- hafnium(IV) oxide (space group Pca2₁), Si(Hf)–Ti(Hf) center, C1-symmetric defect with net charge -1: RPBE at r2SCAN's lattice average distance between the defect Si and its 3 neighbouring O atoms in a supercell of 96 lattice sites sampled at a single k-point 1.793 Å